crystal & symmetry & case & theory & E_f [eV] \\
\hline
Y2PdCu3Ga4 & P-4m2 & Vac(Y)×, 30-atom cell, from the pure elements & MACE-MPA-0 (machine-learned potential) & 3.49 \\